## bcc Mo bicrystal with As at its Σ3 (110) twist boundary, 0.84 nm² per solute atom
GGA-PBEsol results
remark: only its sign in r2SCAN was checked against measurements
Rice-Wang change in work of separation per solute atom, solute at its most stable site on either fracture surface (negative if embrittling): -2.07 eV

## Na-doped Cu Σ5 (310)[001] symmetric tilt grain boundary (fcc), 0.81 nm² per solute atom
r²SCAN results
remark: only its sign was checked against measurements
Rice-Wang change in work of separation per solute atom, solute at its most stable site on either fracture surface (negative if embrittling): -1.46 eV
segregation-induced change in ideal work of fracture per unit area, solute at its most stable site on either fracture surface: -0.29 J m⁻²